{"formula": "K2NaCl3", "sg": "I4/mmm", "case": "-3% biaxial strain in the (001) plane", "xc": "HSE06@PBE", "calculated E_g [eV]": 6.3}